DFT results

crystal; method; valence offset (film less substrate) [eV]; conduction offset (film less substrate) [eV]
F-43m GaAs(110) on I-43d Bi4Si3O12(110); r2SCAN+rVV10 with HSE06 band edges; 2.45; -1.08
Na2PtO2(001) [Immm] with a GaS(0001) [P63/mmc] overlayer; r2SCAN+rVV10 with HSE06 band edges; -1.28; -2.19
BaPbO3(121) [Imma] with a MgO(100) [Fm-3m] overlayer; r2SCAN+rVV10 with HSE06 band edges; -0.0855; 6.09
Si(100) [Fd-3m] with a Mg3NF3(100) [Pm-3m] overlayer; r2SCAN+rVV10 with HSE06 band edges; -3.08; 1.29
GeO2(10-11) [P3121] with a TiO2(100) [P42/mnm] overlayer; r2SCAN+rVV10 with HSE06 band edges; 1.30; -0.754
R-3m Sb2Te3(0001) on I-42d CuPN2(100); r2SCAN+rVV10 with HSE06 band edges; 1.04; -2.03
CdSnP2(101) [I-42d] with a CdSe(110) [F-43m] overlayer; r2SCAN+rVV10 with HSE06 band edges; -0.257; -0.0661
Pnma K2SO4(100) on P63/mmc MoSe2(0001); r2SCAN+rVV10 with HSE06 band edges; -1.09; 5.09